| Crystal | Symmetry | Case | Theory | Remark | Result |
|---|---|---|---|---|---|
| Al$_{0.25}$Ga$_{0.75}$N capped with Si$_3$N$_4$ on its polar surfaces | - | Si atom (bonded to 3 N at 1.72 to 1.82 Å; 1.7 Å from the defect's centre; 0.8 Å into the amorphous Si3N4 from the interface at the N face (000-1) of Al0.25Ga0.75N) at an N vacancy (charge +1; 0.8 Å into the Al0.25Ga0.75N from the interface at the N face (000-1) of Al0.25Ga0.75N) in a stack | HSE06 ΔSCF | atoms' shifts narrowly missed their lab check; one small model of the interface; the frozen core made Si's shifts 12% too large in test molecules | core-level Si 2p binding-energy shift (relative to the same atom without the defect) 0.13 eV |
| SiO$_2$/4H-SiC(1-100) stack | - | Si atom (bonded to 4 O at 1.59 to 1.65 Å; 3.3 Å from the defect's centre; 2.0 Å into the amorphous SiO2 from the interface) at a Si dangling bond (backed by three C) (charge 0; spin moment 1 μB; 0.4 Å into the 4H-SiC from the interface) in a stack | r²SCAN ΔSCF on HSE06 geometries | atoms' shifts narrowly missed their lab check; one small model of the interface; the mean of any spin-split line; the frozen core made Si's shifts 12% too large in test molecules | core-level Si 2p binding-energy shift (relative to the same atom without the defect) -0.02 eV |
| monoclinic-phase (001) HfO$_2$ on top of a-SiO$_2$ | - | Si atom (bonded to 3 O at 1.62 to 1.71 Å and 1 Si at 2.36 Å; 1.4 Å from the defect's centre; 1.5 Å into the amorphous SiO2 from the interface) at an O vacancy (charge 0; 2.0 Å into the amorphous SiO2 from the interface) in a stack | PBEsol ΔSCF on HSE06 geometries | atoms' shifts narrowly missed their lab check; one small model of the interface; the frozen core made Si's shifts 12% too large in test molecules | core-level Si 2p binding-energy shift (relative to the mean line inside the amorphous SiO2 without the defect) -1.54 eV; initial-state part of the Si 2p shift (relative to the mean line inside the amorphous SiO2 without the defect) -0.69 eV; final-state (screening) part of the Si 2p shift (relative to the mean line inside the amorphous SiO2 without the defect) -0.85 eV |
| HfO2/SiO2 on Si(001) | - | Si atom (bonded to 3 O at 1.61 to 1.62 Å and 1 Si at 2.31 Å; bonded to the added O; 0.2 Å into the Si from the Si/SiO2 interface at the channel's upper face) at interstitial O (charge 0; 0.8 Å into the Si from the Si/SiO2 interface at the channel's upper face) in a stack | HSE06 ΔSCF | atoms' shifts narrowly missed their lab check; one small model of the interface; the frozen core made Si's shifts 12% too large in test molecules | core-level Si 2p binding-energy shift (relative to the mean line inside the Si without the defect) 2.25 eV |
| HfO$_2$/SiO$_2$/Si$_{0.75}$Ge$_{0.25}$(001) (channel strained to Si) | - | Si atom (bonded to 1 O at 1.67 Å, 1 C at 1.86 Å, 1 Si at 2.32 Å and 1 Ge at 2.33 Å; bonded to the added C; 0.7 Å into the Si0.75Ge0.25 from the Si0.75Ge0.25/SiO2 interface at the channel's upper face) at a Si dangling bond (backed by one Ge, one O and one Si) with added CH3 (charge 0; 0.2 Å into the amorphous SiO2 from the Si0.75Ge0.25/SiO2 interface at the channel's upper face) in a stack | PBEsol ΔSCF on HSE06 geometries | atoms' shifts narrowly missed their lab check; one small model of the interface; the alloy is an ordered stand-in; the frozen core made Si's shifts 12% too large in test molecules | core-level Si 2p binding-energy shift (relative to the same atom without the defect) -0.04 eV; initial-state part of the Si 2p shift (relative to the same atom without the defect) -0.01 eV; final-state (screening) part of the Si 2p shift (relative to the same atom without the defect) -0.03 eV |
| SiO$_2$/Si(001) (model 2) | - | Si atom (bonded to 4 O at 1.62 to 1.65 Å; 3.9 Å from the defect's centre; 2.3 Å into the amorphous SiO2 from the other interface) at interstitial H (charge +1; 5.4 Å into the amorphous SiO2 from the interface) in a stack | PBEsol ΔSCF on HSE06 geometries | atoms' shifts narrowly missed their lab check; one small model of the interface; the frozen core made Si's shifts 12% too large in test molecules | core-level Si 2p binding-energy shift (relative to the same atom without the defect) 0.59 eV; initial-state part of the Si 2p shift (relative to the same atom without the defect) 0.61 eV; final-state (screening) part of the Si 2p shift (relative to the same atom without the defect) -0.02 eV |
| bilayer model 2 of a-SiO$_2$ on top of a-InGaZnO$_4$ | - | Si atom (bonded to 4 O at 1.58 to 1.77 Å; 3.1 Å from the defect's centre; 5.5 Å into the amorphous SiO2 from the interface) at an O vacancy with added H (charge +3; 4.6 Å into the amorphous SiO2 from the interface) in a stack | r²SCAN ΔSCF on HSE06 geometries | atoms' shifts narrowly missed their lab check; one small model of the interface; includes a wider rearrangement of the stack; atoms move off their sites; the passivant doesn't stay bonded at the defect; the frozen core made Si's shifts 12% too large in test molecules | core-level Si 2p binding-energy shift (relative to the mean line inside the amorphous SiO2 without the defect) 2.67 eV |
| Hf$_{0.5}$Zr$_{0.5}$O$_2$/SiO$_2$ (IL)/Si(001) | - | Si atom (bonded to 4 O at 1.57 to 1.70 Å; 3.5 Å from the defect's centre; 0.9 Å into the amorphous Hf0.5Zr0.5O2 from the SiO2/Hf0.5Zr0.5O2 interface nearest the channel's lower face) at an O vacancy (charge +2; 2.3 Å into the amorphous SiO2 from the SiO2/Hf0.5Zr0.5O2 interface nearest the channel's lower face) in a stack | PBEsol ΔSCF on HSE06 geometries | atoms' shifts narrowly missed their lab check; one small model of the interface; includes a wider rearrangement of the stack; atoms move off their sites; a final state kept from drawing electrons into an empty level; the frozen core made Si's shifts 12% too large in test molecules; includes this model's interface dipole | core-level Si 2p binding-energy shift (relative to the mean line inside the Si without the defect) 3.27 eV; initial-state part of the Si 2p shift (relative to the mean line inside the Si without the defect) 1.46 eV; final-state (screening) part of the Si 2p shift (relative to the mean line inside the Si without the defect) 1.81 eV |
| ZrO2/SiO2 on Si(001) | - | Si atom (bonded to 1 O at 1.65 Å and 3 Si at 2.38 to 2.49 Å; 1.3 Å from the defect's centre; 0.4 Å into the Si from the Si/SiO2 interface at the channel's upper face) at an O vacancy (charge 0; 0.1 Å into the amorphous SiO2 from the Si/SiO2 interface at the channel's upper face) in a stack | HSE06 ΔSCF | atoms' shifts narrowly missed their lab check; one small model of the interface; the frozen core made Si's shifts 12% too large in test molecules | core-level Si 2p binding-energy shift (relative to the same atom without the defect) -0.61 eV |
| Si$_2$N$_2$O (disilicon dinitride oxide) | No. 36 | N vacancy, charge +3, atom: Si with 2 O at 1.59 to 1.93 Å, 2 N at 1.68 to 1.70 Å and 1 Si at 2.45 Å, 2.7 Å from the defect | HSE06 ΔSCF on r²SCAN geometries | such values missed their lab check; metastable, as the same atoms form a lower defect; a lower, rearranged state exists; the frozen core may make Si's shifts 10 to 20% too large | core-level Si 2p binding-energy shift (relative to the perfect crystal) 2.62 eV |